CN (P6₃/mmc) by DFT (r2SCAN) => calculated density 1.85 g/cm^3, energy relative to competing phases 312 meV atom⁻¹, crystal binding energy relative to isolated atoms 5.90 eV atom⁻¹
KAg₃F₆ (Cmmm) by DFT (r2SCAN) => magnetic moment per atom 0.00 μ_B/atom
OsSn (P2₁3) by DFT (r2SCAN) => magnetic moment per atom 0.00 μ_B/atom
LiSbTeO₆ (R3) by DFT (r2SCAN) => shear modulus G 109 GPa, E-modulus 256 GPa